According to r2SCAN meta-GGA, a Cr atom occupying a Ti lattice site in ramsdellite TiO2 (Pnma) (1 out of 8) has a substitution energy of 3.9 eV.

At the DFT (PBEsol) level, a Ti atom occupying a W lattice site in TaWMo3N5 (P3m1) (1 out of 4) shows a substitution energy of -3.9 eV.